Within r2SCAN+rVV10, orthorhombic Sr3AgGa (space group Cmcm) is found to have an interband ε2 (3 eV) of 5.1 and an interband ε2 (5 eV) of 4.0.
Within r2SCAN+rVV10, K(NH3)2NH2 (space group C2221) is found to have a bulk over shear modulus of 1.74, a longitudinal sound speed of 4.68 km/s, a transverse sound speed of 2.67 km/s, a mean sound speed of 2.97 km/s, a Debye temperature of 427 K and a minimum lattice thermal conductivity of 1.3 W/(m K).
Within DFT-r2SCAN, orthorhombic Sr(OH)At (space group Pnma) is found to have a field gradient Vzz (Sr) of 7.96 ×10²¹ V/m², a field gradient's asymmetry (Sr) of 0.81, a quadrupole coupling size (Sr) of 58.7 MHz, a highest NQR line (Sr) of 9.25 MHz, a field gradient Vzz (O) of 13.1 ×10²¹ V/m² and a field gradient's asymmetry (O) of 0.01.
monoclinic C11H16O8 (space group P21) was studied in r2SCAN+rVV10, where its electrons per atom (filled shells, C 2p) equals 2.5, its band centre from the valence band top (filled shells, C 2p) equals -5.67 eV, its electrons per atom (filled shells, H 1s) equals 0.6, its band centre from the valence band top (filled shells, H 1s) equals -5.73 eV, its electrons per atom (filled shells, O 2p) equals 4.6 and its band centre from the valence band top (filled shells, O 2p) equals -4.02 eV.